Compound, Space group, System, Theory, Remark, Result
cubic diamond (C), -, "La_C center, 1E20 defects/cc, defect charge +1, free-carrier scattering off", r²SCAN + T-matrix and Boltzmann transport, this method missed its lab check on dopants that give free carriers, lattice thermal conductivity at 300 K with defect scattering from the mass difference only 512 W/(m K); lattice thermal conductivity at 300 K with defect scattering from force-constant changes only 766 W/(m K)
periclase (MgO), -, "C_O center, 1E20 defects/cc, defect charge -2, free-carrier scattering off", r²SCAN + T-matrix and Boltzmann transport, this method missed its lab check on dopants that give free carriers; the defect's scattering is probably a little low, lattice thermal conductivity at 300 K with defect scattering from force-constant changes only 45.8 W/(m K)
monoclinic HfO2, P21/c, "Li on Hf's site, charge -3, no free-carrier scattering, 1e20 defects/cm³, axes a < b < c", PBEsol (partly with r²SCAN force constants) + T-matrix and Boltzmann transport, "the same calculation in r2SCAN missed its lab check on dopants that give free carriers; the defect's scattering is probably a little low; the host's anharmonic force constants fit less well than usual; rough, as an atom is too loosely held to be harmonic", "a-axis phonon thermal conductivity at 300 K 9.18 W/(m K); κph (∥ b, T = 300 K) 10.5 W/(m K); lattice thermal conductivity perpendicular to the ab plane at 300 K 8.10 W/(m K)"
cubic GaAs, -, "Li_Ga center, -2 charge state, excluding phonon scattering by free carriers", PBEsol (partly with r²SCAN force constants) + T-matrix and Boltzmann transport, "the same calculation in r2SCAN missed its lab check on dopants that give free carriers; the defect's scattering is probably a little low; the change in the bonds probably reaches beyond the atoms calculated; from a small supercell, whose images affect the defect strongly", "lattice thermal conductivity (LTC) with 1 × 10^17 defects/cm^3 at T = 300 K 35.9 W/(m K); lattice thermal conductivity at 300 K for a defect concentration of 1 × 10¹⁸ cm⁻³ 35.4 W/(m K); lattice thermal conductivity κl (300 K, 1e19 defects/cm³) 31.8 W/(m K); 300 K lattice thermal conductivity at a defect density of 1E20 cm-3 19.6 W/(m K); kL (300 K, defect conc. 1e21 cm⁻³) 7.76 W/(m K)"
c-BN, -, "C_B center, defect charge -1, C in a relaxed off-site position, scattering by free carriers excluded, 1e20 defects per cm³", HSE06 (partly with r²SCAN force constants) + T-matrix and Boltzmann transport, the same calculation in r2SCAN missed its lab check on dopants that give free carriers; the defect's scattering is probably a little low, lattice thermal conductivity κL at 300 K for a boundary mean free path of 20 nm 58.4 W/(m K); lattice thermal conductivity κL at 300 K for a boundary mean free path of 100 nm 146 W/(m K); lattice thermal conductivity κL at 300 K for a boundary mean free path of 1000 nm 292 W/(m K)
tetragonal rutile SnO2, -, "H_O center, defect charge +1, conc. 1E20 cm-3, w/o free-carrier scattering, directional avg.", r²SCAN + T-matrix and Boltzmann transport, "this method missed its lab check on dopants that give free carriers; rough, as a distortion around the defect is nearly unstable", lattice thermal conductivity at 300 K with defect scattering from the mass difference only 46.7 W/(m K)
3C-SiC, F-43m, "Ag on Si's site, neutral, 3 unpaired electrons", HSE06 (partly with r²SCAN force constants) + T-matrix and Boltzmann transport, "the same calculation in r2SCAN missed its lab check; leaves out scattering by the defect's spin or reorientation; may not be converged in the phonon mesh; rough, as it's largely extrapolated to long waves; from a small supercell, whose images affect the defect strongly", "kL (300 K, defect conc. 1e21 cm⁻³) 66.1 W/(m K)"
β-Si3N4, -, "Cr_Si center, neutral defect with 2 unpaired electrons, concentration 1 × 10²⁰ cm⁻³", PBEsol (partly with r²SCAN force constants) + T-matrix and Boltzmann transport, the same calculation in r2SCAN missed its lab check; leaves out scattering by the defect's spin or reorientation; this method makes the pure crystal's conductivity far too high, κ_lat perpendicular to c at 300 K 66.8 W/(m K); κph(300 K) along c 125 W/(m K)
diamond cubic Si, Fd-3m, "Pt on Si's site, charge +1, 1 unpaired electron, no free-carrier scattering", r²SCAN + T-matrix and Boltzmann transport, "this method missed its lab check on dopants that give free carriers; leaves out scattering by the defect's spin or reorientation; rough, as it's largely extrapolated to long waves; rough, as its electronic state depends on the k-points", "kL (300 K, defect conc. 1e21 cm⁻³) 11.3 W/(m K)"
zinc-blende BP, -, "Si_i center, 1E20 defects/cc, defect charge +2, free-carrier scattering off", PBEsol (partly with r²SCAN force constants) + T-matrix and Boltzmann transport, "the same calculation in r2SCAN missed its lab check on dopants that give free carriers; from a small supercell, whose images affect the defect strongly; the force constants are rough", lattice thermal conductivity κL at 300 K for a boundary mean free path of 20 nm 24.5 W/(m K); lattice thermal conductivity κL at 300 K for a boundary mean free path of 100 nm 51.6 W/(m K); lattice thermal conductivity κL at 300 K for a boundary mean free path of 1000 nm 97.2 W/(m K)
zinc-blende InAs, F-43m, "Sc_In center, electrically neutral, 1x10^20 defects/cc", r²SCAN + T-matrix and Boltzmann transport, this method missed its lab check; the host's gap nearly or wholly closes in this functional, lattice thermal conductivity κL at 300 K for a boundary mean free path of 20 nm 2.84 W/(m K); lattice thermal conductivity κL at 300 K for a boundary mean free path of 100 nm 5.62 W/(m K); lattice thermal conductivity κL at 300 K for a boundary mean free path of 1000 nm 10.2 W/(m K)
zinc-blende GeSi, F-43m, "Au on Ge's site, ordered model, charge -1, no free-carrier scattering, 1e20 defects/cm³", r²SCAN + T-matrix and Boltzmann transport, "this method missed its lab check on dopants that give free carriers; rough, as its electronic state depends on the k-points; the real, disordered material conducts heat much less well; sensitive to a small gap between the defect's levels", lattice thermal conductivity at 300 K with defect scattering from the mass difference only 46.1 W/(m K); lattice thermal conductivity at 300 K with defect scattering from force-constant changes only 32.8 W/(m K)
wurtzite AlN, P63mc, "B on N's site, charge -2, no free-carrier scattering, 1e20 defects/cm³, averaged over directions", PBEsol (partly with r²SCAN force constants) + T-matrix and Boltzmann transport, the same calculation in r2SCAN missed its lab check on dopants that give free carriers; the change in the bonds probably reaches beyond the atoms calculated, lattice thermal conductivity at 300 K with defect scattering from the mass difference only 310 W/(m K)
alpha-Ga2O3, -, "Ga vacancy, 1E20 defects/cc, defect charge -3, free-carrier scattering off", HSE06 (partly with r²SCAN force constants) + T-matrix and Boltzmann transport, the same calculation in r2SCAN missed its lab check on dopants that give free carriers; the defect's scattering is probably a little low; the change in the bonds probably reaches beyond the atoms calculated; a lower structure may have been missed; this charge state may not be the stable one, κ_lat perpendicular to c at 300 K 11.4 W/(m K); κph(300 K) along c 12.5 W/(m K)
alpha-Al2O3, -, "Sn_Al center, defect charge -1, conc. 1E20 cm-3, w/o free-carrier scattering, directional avg.", r²SCAN + T-matrix and Boltzmann transport, this method missed its lab check on dopants that give free carriers; may not be converged in the phonon mesh, lattice thermal conductivity at 300 K with defect scattering from the mass difference only 30.2 W/(m K)
wurtzite GaN, P63mc, "Si on Ga's site, charge +1, no free-carrier scattering, 1e20 defects/cm³, averaged over directions", PBEsol (partly with r²SCAN force constants) + T-matrix and Boltzmann transport, the same calculation in r2SCAN missed its lab check on dopants that give free carriers, lattice thermal conductivity at 300 K with defect scattering from the mass difference only 167 W/(m K)
ZnInGaO4, R3m, "Ta_Zn center, ordered host, defect charge +3, defect density 1E20/cm³, carrier scattering of phonons omitted, direction-averaged", r²SCAN + T-matrix and Boltzmann transport, "this method missed its lab check on dopants that give free carriers; the defect's scattering is probably a little low; the real, disordered material conducts heat much less well", lattice thermal conductivity at 300 K with defect scattering from force-constant changes only 18.0 W/(m K)
zinc-blende InP, F-43m, "H_P center, neutral, off-site H, vacancy–interstitial-like, defect concentration 1×10²⁰ cm⁻³", r²SCAN + T-matrix and Boltzmann transport, this method missed its lab check, lattice thermal conductivity κL at 300 K for a boundary mean free path of 20 nm 3.23 W/(m K); lattice thermal conductivity κL at 300 K for a boundary mean free path of 100 nm 5.84 W/(m K); lattice thermal conductivity κL at 300 K for a boundary mean free path of 1000 nm 9.69 W/(m K)
cubic BAs, -, "Al_i center, +1 charge state, excluding phonon scattering by free carriers", HSE06 (partly with r²SCAN force constants) + T-matrix and Boltzmann transport, "the same calculation in r2SCAN missed its lab check on dopants that give free carriers; rough, as its electronic state depends on the k-points; the force constants are rough", "lattice thermal conductivity (LTC) with 1 × 10^17 defects/cm^3 at T = 300 K 1560 W/(m K); lattice thermal conductivity at 300 K for a defect concentration of 1 × 10¹⁸ cm⁻³ 1170 W/(m K); lattice thermal conductivity κl (300 K, 1e19 defects/cm³) 436 W/(m K); 300 K lattice thermal conductivity at a defect density of 1E20 cm-3 134 W/(m K); kL (300 K, defect conc. 1e21 cm⁻³) 58.4 W/(m K)"
zinc-blende AlAs, F-43m, -, r²SCAN + Boltzmann transport (3- and 4-phonon scattering), only informally compared with measurements, lattice thermal conductivity at 300 K without isotope scattering 101 W/(m K)
diamond-cubic Ge, -, "C_i center, defect charge +1, spin moment 1 μB, phonon-electron scattering not included", PBEsol (partly with r²SCAN force constants) + T-matrix and Boltzmann transport, "the same calculation in r2SCAN missed its lab check on dopants that give free carriers; leaves out scattering by the defect's spin or reorientation; rough, as its electronic state depends on the k-points; the host's gap nearly or wholly closes in this functional; the force constants are rough; sensitive to a small gap between the defect's levels", "lattice thermal conductivity (LTC) with 1 × 10^17 defects/cm^3 at T = 300 K 49.8 W/(m K); lattice thermal conductivity at 300 K for a defect concentration of 1 × 10¹⁸ cm⁻³ 49.0 W/(m K); lattice thermal conductivity κl (300 K, 1e19 defects/cm³) 43.4 W/(m K); 300 K lattice thermal conductivity at a defect density of 1E20 cm-3 27.4 W/(m K); kL (300 K, defect conc. 1e21 cm⁻³) 10.8 W/(m K)"
zinc-blende AlP, F-43m, "Cu on Al's site, charge -2, no free-carrier scattering, 1e20 defects/cm³", HSE06 (partly with r²SCAN force constants) + T-matrix and Boltzmann transport, the same calculation in r2SCAN missed its lab check on dopants that give free carriers, lattice thermal conductivity at 300 K with defect scattering from the mass difference only 68.6 W/(m K)
monoclinic ZrO2, P2_1/c, "Sn_Zr center, neutral, 1e20 defects/cm³, axes a < b < c", PBEsol (partly with r²SCAN force constants) + T-matrix and Boltzmann transport, the same calculation in r2SCAN missed its lab check; the host's anharmonic force constants fit less well than usual, "a-axis phonon thermal conductivity at 300 K 9.81 W/(m K); κph (∥ b, T = 300 K) 11.7 W/(m K); lattice thermal conductivity perpendicular to the ab plane at 300 K 8.81 W/(m K)"
wurtzite ZnO, -, "As_O center, neutral spin-1/2 center, direction-averaged", r²SCAN + T-matrix and Boltzmann transport, this method missed its lab check; leaves out scattering by the defect's spin or reorientation, "lattice thermal conductivity (LTC) with 1 × 10^17 defects/cm^3 at T = 300 K 48.0 W/(m K); lattice thermal conductivity at 300 K for a defect concentration of 1 × 10¹⁸ cm⁻³ 47.0 W/(m K); lattice thermal conductivity κl (300 K, 1e19 defects/cm³) 40.7 W/(m K); 300 K lattice thermal conductivity at a defect density of 1E20 cm-3 24.4 W/(m K); kL (300 K, defect conc. 1e21 cm⁻³) 8.86 W/(m K)"